Task: estimate the r²SCAN result for the recoil ejection of SiCl2 from the surface of Cl-modified Si(100) (8.5 Cl atoms/nm² added to the clean p(2×2) buckled-dimer surface) (center-of-mass impulse on SiCl₂ along the outward normal, with its Si atom 3.57 Å below the highest atom and 2 Si-Si bonds to the substrate, cell area 1.18 nm², T = 0 K) (remark: on a coarse k-mesh that may miss the band edges).
Answer: calculated slab band gap before the recoil 1.01 eV

Q: What does r²SCAN give for the (111) surface plane of cubic boron phosphide (space group F4̄3m) (slab thickness 18.3 Å, cut between planes spaced 1.96 Å, one surface B-terminated and the opposite P-terminated, 3.21 Å × 5.55 Å reconstructed cell) (remark: may depend on the slab's thickness; on a k-mesh that may miss the band edges)?
A: The calculated band gap E_g of the slab (surface states included) is 0.00 eV.

Task: estimate the r²SCAN result for (101̄0) cleavage through a layer of substitutional P on N sites in hexagonal gallium nitride (space group P6₃mc) (wurtzite (B4), planar density of P: 1.51 at./nm² (1 per 4 planar primitive cells), electrically neutral cell, cut through the 1.84 Å interlayer gap, termination: Ga and N on both sides, P on the relaxed post-cleavage surface) (remark: on a k-mesh that may miss the band edges).
Answer: calculated band gap E_g of the slab (surface states included) 1.43 eV